{"formula": "RhPt₅Cu₄", "sg": "P4/mmm, No. 123", "xc": "DFT (PBEsol)", "density of states within about 0.2 eV of the Fermi level [states/eV per atom]": 1.158}
{"formula": "VMnAl2", "sg": "P4/mmm", "xc": "DFT (PBEsol)", "bulk modulus [GPa]": 141}
{"formula": "Zr₃W₃Ir₂", "sg": "Pmm2, No. 25", "case": "with the lattice vectors of Zr₃Nb₃Ir₂", "xc": "r2SCAN meta-GGA", "density of states within about 0.2 eV of the Fermi level [states/eV per atom]": 0.684}
{"formula": "K₈NaLi₃As₄", "sg": "Imm2, No. 44", "xc": "PET-MAD-S 1.6 (machine-learned potential)", "remark": "without LO-TO splitting", "top optical phonon [cm-1]": 280}
{"formula": "Zr₂VN₃", "sg": "Immm, No. 71", "case": "uniaxially strained by -0.5% along [100]", "xc": "SevenNet-0 (machine-learned potential)", "volume [Å³/atom]": 11.2}
{"formula": "Cs2AuP", "sg": "Cmcm", "xc": "r2SCAN meta-GGA", "volume [Å³/atom]": 35.3}
{"formula": "InSb", "sg": "P-6m2, No. 187", "case": "with the lattice vectors of InBi", "xc": "TPSS", "density of states within about 0.2 eV of the Fermi level [states/eV per atom]": 0.565, "mean Fermi velocity [10⁵ m/s]": 9.316}
{"formula": "CsPbI₃", "sg": "Cmcm, No. 63", "xc": "DFT-LDA", "remark": "doubtful: it includes the strain energy of another functional's geometry", "energy relative to the Pnma structure [meV/atom]": 21.07}